Calculated properties

Crystal & Space group & Method & Remark & Ga$_{2}$AlP$_{2}$As–In$_{2}$AlP$_{2}$As mixing energy (Cm endmembers as reference) [meV atom⁻¹] \\
\hline
monoclinic InGa$_{3}$Al$_{2}$P$_{4}$As$_{2}$ & Cm & vdW-DF3-opt1 & doubtful: it includes the strain energy of another functional's geometry & 10.01 \\